Simulation summary

When tetragonal Pd$_3$NiAu$_2$ [P4/mmm] is calculated with GGA-PBEsol, the elastic Debye temperature θ$_D$ is 264.3 K.

When CuBGe4N4 [P-43m] is calculated with r²SCAN (remark: doubtful: two programs disagree under PBEsol), the volume per atom is 26.5 A^3/atom.

When rhombohedral CsPbBr$_3$ (caesium lead bromide) [R$\bar{3}$c] is calculated with WC (remark: doubtful: it includes the strain energy of another functional's geometry), the relative energy vs. the Pnma polymorph is 5.15 meV/atom.

We ran r²SCANh on monoclinic AuAsSe$_4$ [C2/c] and found that its calculated bandgap is 1.16 eV.